Simulation summary

compound, symmetry, system, method, remark, E_form [eV]
Nb7Mo, P4/mmm, "neutral Nb vacancy (site 2 of 4), 32-atom cell, Nb-rich", DFT-PBEsol, -, 3.02
InGaAl4As6, P3m1, "neutral Ga vacancy, 48-atom cell, from the pure elements", DFT (LDA), doubtful, 3.37
Mg3Hf3Zr, P63/m, "neutral Hf vacancy, 28-atom cell, from the pure elements", SCAN+rVV10, doubtful: it includes the strain energy of another functional's geometry, 1.94
ordered InTe₀.₃₇₅Se₀.₅S₀.₁₂₅, "Pm, monoclinic", "neutral O interstitial, supercell size: 32 atoms, reference: pure elements", rVV10, -, -1.79
Y₂Ge₃, "Immm, orthorhombic", "neutral Ge vacancy defect (9-fold site), 25-site supercell, μ_Y at the Y-rich limit", DFT (r2SCAN), doubtful: it includes the strain energy of another functional's geometry, -0.25
PbSn₂SSe₂, "I4/mmm, tetragonal", "neutral Se vacancy defect, supercell size: 30 atoms, reference: pure elements", PET-OMat-S (machine-learned potential), -, 1.93
Mg₃HfPd₄, "P4/mmm, tetragonal", "neutral Hf vacancy defect, supercell size: 32 atoms, reference: pure elements", DFT (r2SCAN), -, 2.04
Ga₅AlAs₂Sb₄, "Cm, monoclinic", "neutral H interstitial, supercell size: 36 atoms, reference: pure elements", hybrid DFT (HSE06), doubtful: it includes the strain energy of another functional's geometry, 1.61
Bi₂Sb₂Te₃, "R-3m, rhombohedral", "neutral Sb vacancy defect, supercell size: 28 atoms, reference: pure elements", DFT (r2SCAN), -, 0.85
alpha-niobium dioxide, -, "neutral O vacancy defect (site 4 of 4), 48-site supercell, μ_O at the O-rich limit", r²SCAN+D3(BJ)-ATM, -, 6.20
Zr₃GeN₂, "P6₃/mmc, hexagonal", "neutral N-on-Ge antisite defect, supercell size: 36 atoms, reference: pure elements", DFT (r2SCAN), -, 0.98
ordered CdS₀.₅Te₀.₅, "I-42d, tetragonal", "neutral Te-on-S antisite defect, supercell size: 40 atoms, reference: pure elements", DFT (r2SCAN), -, 0.60
ZrTa₃Al₂C₂, "P3m1, trigonal", "neutral Al self-interstitial, supercell size: 32 atoms, reference: pure elements", rev-vdW-DF2, doubtful: it includes the strain energy of another functional's geometry, 1.22
Sr2AgCu3As4, P-4m2, "neutral Ag-on-Cu antisite (4-fold site), 30-atom cell, from the pure elements", PET-OMat-S (machine-learned potential), -, -0.10
RuCo₃Si₈, "Fmmm, orthorhombic", "neutral Si-on-Co antisite defect (site 2 of 2), supercell size: 24 atoms, reference: pure elements", r²SCAN+rVV10, doubtful: it includes the strain energy of another functional's geometry, 1.68
Nb₂VO₆, "P4₂/mnm, tetragonal", "neutral Nb vacancy defect, supercell size: 36 atoms, reference: pure elements", DFT-PBEsol, not the ground state, 3.47
MnV₂ZrO₆, "R3, rhombohedral", "neutral Zr-on-Mn antisite defect, supercell size: 40 atoms, reference: pure elements", DFT-PBEsol, -, -3.41
Hf₂Pt₂AlSb, "Fdd2, orthorhombic", "neutral Sb-on-Al antisite defect, supercell size: 24 atoms, reference: pure elements", SevenNet-0 (machine-learned potential), -, 0.29
TiCo₂NiSi₅, "P3m1, trigonal", "neutral Si vacancy defect (site 5 of 5), supercell size: 36 atoms, reference: pure elements", DFT (r2SCAN), -, 2.87
Ti₄SnTe₈, "I-4m2, tetragonal", "neutral Te-on-Ti antisite defect, supercell size: 26 atoms, reference: pure elements", TM, doubtful: it includes the strain energy of another functional's geometry, 2.25
CdAt3, C2, "neutral At vacancy (site 1 of 4), 32-atom cell, Cd-rich", DFT-PBEsol, -, 1.40
AcScTeO₆, "P312, trigonal", "neutral O vacancy defect, supercell size: 27 atoms, reference: pure elements", LAK, doubtful: it includes the strain energy of another functional's geometry, 3.75
GaGeSe, "R-3m, rhombohedral", "neutral Ge self-interstitial, supercell size: 24 atoms, reference: pure elements", r²SCAN+D3(BJ), doubtful, 3.07
Sc₂PdGa₃, "P6₃/mmc, hexagonal", "neutral H interstitial, supercell size: 36 atoms, reference: pure elements", r²SCAN+D3(BJ)-ATM, doubtful: it includes the strain energy of another functional's geometry, 0.30